DFT results

Task: estimate the r2SCAN result for a Si vacancy holding 2 added H near the interface of SiO2 on Si0.75Ge0.25(001) with the in-plane lattice of Si (0.9 Å deep in Si0.75Ge0.25, measured from interface 1) (remark: one site in one model; this method missed its lab check).
Answer: O–H bond length in charge state 0 0.969 Å, O-H stretch harmonic vibrational frequency in the 0 charge state 3606 cm-1, anharmonic ν(O-H), q = 0 3354 cm-1, O-D stretch frequency in the harmonic approximation, charge state 0 2625 cm-1 and ν_anh(O-D), charge 0 2492 cm-1